DFT results

## elementary step SiHF* → SiF* + H* over the silicon-terminated (021) facet of C49-phase TiSi₂ (axis convention a < c < b)
rev-vdW-DF2 results
TS Si···H distance (bond cleavage): 2.19 Å
magnitude of the TS imaginary frequency with the slab atoms held fixed: 642 cm^-1
total net Bader charge of the adsorbed species in the TS geometry: -0.51 e
zero-point vibrational energy correction to the forward reaction barrier: -0.09 eV

## loss of one H atom from adsorbed SiH₄ to the surface, forming SiH₃* and H*, on Si-terminated TaSi₂(10-12)
rev-vdW-DF2 results
TS Si···H distance (bond cleavage): 2.06 Å
magnitude of the TS imaginary frequency with the slab atoms held fixed: 502 cm^-1
total net Bader charge of the adsorbed species in the TS geometry: -0.61 e
zero-point vibrational energy correction to the forward reaction barrier: -0.06 eV